Calculations on LiPaMoO4 (No. 12) with r2SCAN+U shifted to the HSE06 gap yield a n(589 nm) nearly ⊥ ab of 2.42, an index of refraction at 5° to the a-axis for a wavelength of 589 nm of 2.86 and a refractive index n along [010] at λ = 589 nm of 2.94.
With r2SCAN+rVV10, we obtain for MnIn2Se2S2 (No. 5) a bulk-to-shear modulus ratio of 2.11, a longitudinal speed of sound of 3.52 km/s, a transverse sound velocity of 1.90 km/s, an average elastic wave velocity vm of 2.12 km/s, a ΘD of 213 K and a glass limit of κ_lat of 0.46 W m-1 K-1.
With r2SCAN+U, we obtain for Na2TlNiO4 (No. 10) a max. atomic-sphere spin moment ms of 1.12 Bohr magnetons.
With r2SCAN shifted to the HSE06 gap, we obtain for Na3PaPu2N6 (No. 12) a static refractive index n(0) of 3.84, an ε∞ of 14.8, a RI at 589 nm of 2.62, a static electronic birefringence of 3.244, an optical birefringence at 589 nm of 3.753 and an energy at which direct absorption first reaches 1 per micrometre of 1.37 eV.